At the r²SCAN level, Ag2PS3 (space group P212121) shows an average volume of silver atoms by Bader partitioning of 19.4 Å3, an average volume of phosphorus atoms by Bader partitioning of 11.4 Å3 and an average volume of sulfur atoms by Bader partitioning of 24.5 Å3.
According to r²SCAN, Y3TiO5(OH)3 (space group P21/m) has an average volume of yttrium atoms by Bader partitioning of 12.3 Å3, an average volume of titanium atoms by Bader partitioning of 7.5 Å3, an average volume of oxygen atoms by Bader partitioning of 14.1 Å3 and an average volume of hydrogen atoms by Bader partitioning of 2.1 Å3.
At the r²SCAN level, Ca6IrAg5 (space group Cmmm) shows an average volume of calcium atoms by Bader partitioning of 14.5 Å3, an average volume of iridium atoms by Bader partitioning of 36.6 Å3 and an average volume of silver atoms by Bader partitioning of 32.7 Å3.
According to r²SCAN, intermetallic YScPt6 (space group P4/mmm) has an average volume of yttrium atoms by Bader partitioning of 12.1 Å3, an average volume of scandium atoms by Bader partitioning of 9.2 Å3 and an average volume of platinum atoms by Bader partitioning of 18.4 Å3.
At the r²SCAN level, Pd2Ag6Au3 (space group P-1) shows an average volume of palladium atoms by Bader partitioning of 16.5 Å3, an average volume of silver atoms by Bader partitioning of 16.0 Å3 and an average volume of gold atoms by Bader partitioning of 18.7 Å3.
According to r2SCAN+rVV10, Rb2MnSe2S (space group P-1) has an average volume of rubidium atoms by Bader partitioning of 28.8 Å3, an average volume of manganese atoms by Bader partitioning of 12.0 Å3, an average volume of selenium atoms by Bader partitioning of 42.4 Å3 and an average volume of sulfur atoms by Bader partitioning of 33.2 Å3.
At the r²SCAN level, intermetallic Ba2Pd3GaSn4 (space group P-4m2) shows an average volume of barium atoms by Bader partitioning of 26.5 Å3, an average volume of palladium atoms by Bader partitioning of 24.3 Å3, an average volume of gallium atoms by Bader partitioning of 21.1 Å3 and an average volume of tin atoms by Bader partitioning of 25.3 Å3.
At the r²SCAN level, intermetallic LaNbSn3 (space group P63/mmc) shows an average volume of lanthanum atoms by Bader partitioning of 24.4 Å3, an average volume of niobium atoms by Bader partitioning of 18.0 Å3 and an average volume of tin atoms by Bader partitioning of 29.2 Å3.
According to r²SCAN, strontium iridium tin phosphide (SrIr4SnP2) (space group P4/mmm) has an average volume of strontium atoms by Bader partitioning of 17.7 Å3, an average volume of iridium atoms by Bader partitioning of 20.3 Å3, an average volume of tin atoms by Bader partitioning of 15.4 Å3 and an average volume of phosphorus atoms by Bader partitioning of 16.8 Å3.
At the r2SCAN+U+rVV10 level, silver vanadium chloride (AgVCl5) (space group C2/c) shows an average volume of silver atoms by Bader partitioning of 22.1 Å3, an average volume of vanadium atoms by Bader partitioning of 9.8 Å3 and an average volume of chlorine atoms by Bader partitioning of 33.0 Å3.
According to r²SCAN, Sr2AlO3F (space group P4/nmm) has an average volume of strontium atoms by Bader partitioning of 15.8 Å3, an average volume of aluminum atoms by Bader partitioning of 3.4 Å3, an average volume of oxygen atoms by Bader partitioning of 13.7 Å3 and an average volume of fluorine atoms by Bader partitioning of 15.5 Å3.
According to r²SCAN, BaZn3(BO3)2F2 (space group P-3) has an average volume of barium atoms by Bader partitioning of 23.1 Å3, an average volume of zinc atoms by Bader partitioning of 9.5 Å3, an average volume of boron atoms by Bader partitioning of 1.5 Å3, an average volume of oxygen atoms by Bader partitioning of 13.0 Å3 and an average volume of fluorine atoms by Bader partitioning of 13.6 Å3.